Calculated properties

When a (0 0 1)-oriented surface of Ta6Nb5 (C2/m) (18.5 Å film) is calculated with r²SCAN, the mean nearest-neighbour distance is 2.759 Å, the slab thickness between the outermost nuclei is 17.33 Å and the minimum interatomic distance is 2.551 Å.

We ran r²SCAN on a (1 0 1)-oriented surface of La2SbO2 (I4/mmm) (7.7 Å film) and found that its mean nearest-neighbour distance is 2.393 Å, its slab thickness between the outermost nuclei is 6.124 Å and its minimum interatomic distance is 2.217 Å.

We ran r²SCAN on a (0 0 1)-oriented surface of Ag4TeO5 (I4/m) (5.9 Å film) and found that its mean nearest-neighbour distance is 2.061 Å, its slab thickness between the outermost nuclei is 4.179 Å and its minimum interatomic distance is 1.905 Å.

When the (100) surface of TaIr (I41/amd) (9.7 Å film) is calculated with r²SCAN, the mean nearest-neighbour distance is 2.686 Å, the slab thickness between the outermost nuclei is 7.652 Å and the minimum interatomic distance is 2.656 Å.

We ran GGA-PBEsol on a (1 0 1)-oriented surface of TbTi2Ga4 (I4/mmm) (12.6 Å film) and found that its mean nearest-neighbour distance is 2.646 Å, its slab thickness between the outermost nuclei is 10.72 Å and its minimum interatomic distance is 2.571 Å.

When a (1 0 0)-oriented surface of V2AgO6 (P-1) (6.9 Å film) is calculated with GGA-PBEsol, the mean nearest-neighbour distance is 1.730 Å, the slab thickness between the outermost nuclei is 5.570 Å and the minimum interatomic distance is 1.657 Å.

When a (11-20)-oriented surface of La5NS4 (R-3m) (6.0 Å film) is calculated with r²SCAN, the mean nearest-neighbour distance is 2.749 Å, the slab thickness between the outermost nuclei is 4.259 Å and the minimum interatomic distance is 2.398 Å.

When a film with its surfaces parallel to the (010) planes of PtNi2 (about 11 Å thick, with Co for the outermost Ni) is calculated with GGA-PBEsol, the mean nearest-neighbour distance is 2.496 Å, the vertical height h between the lowest and highest atoms is 9.019 Å and the minimum distance d_min from a substitution site to any atom in the rest of the slab is 2.446 Å.

When a free-standing 2D crystal of InGaS3 (Cmc21) (2 layers) is calculated with r2SCAN+D3(BJ), the mean nearest-neighbour distance is 2.328 Å, the vertical height h between the lowest and highest atoms is 16.80 Å and the mean layer spacing is 9.655 Å.

We ran r²SCAN on the (10-10) surface of MgCuP (P-62m) (21.7 Å film) and found that its mean nearest-neighbour distance is 2.451 Å, its slab thickness between the outermost nuclei is 20.65 Å and its minimum interatomic distance is 2.332 Å.

We ran HSE on a (0 1 0)-oriented surface of Al2Si2O7 (P21/c) (4.7 Å film) and found that its mean nearest-neighbour distance is 1.683 Å, its slab thickness between the outermost nuclei is 3.676 Å and its minimum interatomic distance is 1.632 Å.

When the (100) surface of WCo3 (I4/mmm) (5.3 Å film) is calculated with GGA-PBEsol, the mean nearest-neighbour distance is 2.448 Å, the slab thickness between the outermost nuclei is 3.580 Å and the minimum interatomic distance is 2.413 Å.

We ran r2SCAN+rVV10 on a free-standing 2D crystal of AlB2N3 (P63/mcm) (2 layers) and found that its mean nearest-neighbour distance is 1.513 Å, its vertical height h between the lowest and highest atoms is 3.549 Å and its mean layer spacing is 3.518 Å.

We ran r²SCAN on a (11-20)-oriented surface of BaGeAs (P-6m2) (4.6 Å film) and found that its mean nearest-neighbour distance is 2.833 Å, its slab thickness between the outermost nuclei is 2.606 Å and its minimum interatomic distance is 2.570 Å.

When a (11-20)-oriented surface of Ga2NAs (R3m) (3.6 Å film) is calculated with r²SCAN, the mean nearest-neighbour distance is 1.992 Å, the slab thickness between the outermost nuclei is 2.832 Å and the minimum interatomic distance is 1.857 Å.

When the (100) surface of In4AlP2Sb3 (C2) (19.5 Å film) is calculated with r²SCAN, the mean nearest-neighbour distance is 2.579 Å, the slab thickness between the outermost nuclei is 19.76 Å and the minimum interatomic distance is 2.387 Å.